Computed values

Formula	Case	Functional	Remark	Cl-La distance of the newly formed bond in the product [angstrom]
LaF3(0001)	ligand transfer F* + MoO2Cl2 → Cl* + MoO2FCl, which hands Cl to a top La atom (originally bonded to 9 F), 1.33 nm² cell	r2SCAN+rVV10	other bonds change too	2.92